Simulation summary

Q: What does r2SCAN meta-GGA give for a complex of substitutional Nb on the Hf site and substitutional Si on the Hf site in baddeleyite-type HfO2 (N↑ − N↓ equivalent to 1 μB at q = 0 and 2 μB at q = -1, higher-lying local minimum at q = 0) (remark: the host also self-traps holes; such barriers missed their lab check, and real ones can be far lower)?
A: The classical capture barrier from the configuration-coordinate curves (hole capture at charge -1) is 2.46 eV and the Marcus capture barrier (hole capture at charge -1) is 2.42 eV.

Q: What does HSE06 hybrid DFT give for substitutional Co on the Ge site in tetragonal GeO2 (N↑ − N↓ equivalent to 2 μB at q = -1 and 3 μB at q = -2, higher-lying local minimum at q = -1) (remark: a lower electronic state was found; from an extrapolated curve; such barriers missed their lab check, and real ones can be far lower)?
A: The classical capture barrier from the configuration-coordinate curves (hole capture at charge -2) is 0.76 eV.

Task: estimate the r2SCAN meta-GGA result for interstitial H in h-BN (P63/mmc) (net spin 0 μB at charge +1 and 1 μB at charge 0) (remark: one charge is never the lowest (negative U); the carrier changes its orbital on the way; such barriers missed their lab check, and real ones can be far lower).
Answer: classical capture barrier from the configuration-coordinate curves (hole capture at charge 0) 0.01 eV

Q: What does HISS give for a complex of substitutional Sc on the Si site and a Si vacancy in 4H-SiC (Si_k–Si_k site pair, M(q = 0) = 1 μ_B, M(q = -1) = 2 μ_B) (remark: the same atoms are lower as another defect; the spin is unsure; may be a broken-symmetry spin state; from an extrapolated curve; such barriers missed their lab check, and real ones can be far lower)?
A: The classical capture barrier from the configuration-coordinate curves (hole capture at charge -1) is 0.40 eV.